Compound & Symmetry & Case & Functional & Result \\
\hline
YNi$_2$Si$_2$ & I4/mmm, no. 139 & -1% biaxial strain in the (110) plane & LDA & electronic DOS in a window of about ±0.2 eV centered on the Fermi energy 0.599 states/eV per atom; strain energy E$_s$ 2.389 meV per atom; mean in-plane normal stress in the tension-positive convention -2.717 GPa \\
NiCu$_4$ & I4/m, no. 87 & -2.4% biaxial strain in the (001) plane & r2SCAN+rVV10 & volume per atom 11 Å3/atom \\